Computed values

crystal & case & functional & Wiberg bond order from V to the ligand's O on N & smallest V–O(water) Wiberg bond index (WBI) & largest V–O(water) Wiberg bond index \\
\hline
[V(NH2OH)(H2O)5]3+ in water & octahedral, triplet, ligand bound by 1 O on N, protonated at amine N; ligand, in any protonation state: hydroxylamine & ωB97M-V/SMD//B3LYP-D4 with no outer waters & 0.71 & 0.33 & 0.36 \\